the reaction SiHCH3* → CH3* + SiH* on Co/Si-terminated CoSi(100)
functional: optB88-vdW//rev-vdW-DF2
remark: not checked against measurements
reaction energy at infinite separation of the adsorbed species: 0.53 eV